When a neutral vacancy on the germanium sublattice in a sheet of Ge1 S1 Se1 (48-atom host supercell) is calculated with DFT (r2SCAN) (remark: doubtful), the work function is 5.6 eV.
We ran rVV10 on a sheet of Ge2 H1 Sn2 and found that its work function is 4.6 eV.